First-principles data

cubic yttrium oxide, complex formed by an oxygen vacancy defect and substitutional nitrogen on the oxygen site (VO–NO), charge 0, spin 1/2, about C1 symmetry, nucleus: Y with 5 O at 2.18 to 2.27 Å, 4.21 Å from the atom with the most spin / HSE (remark: hardly checked against measurements for such a metal; the orbital term is left out, and may be large; the isotropic part lacks core polarization) / ⁸⁹Y Fermi contact coupling a_iso: -54.8 MHz / ⁸⁹Y uniaxial hyperfine constant (A∥ − a_iso)/2: -5.85 MHz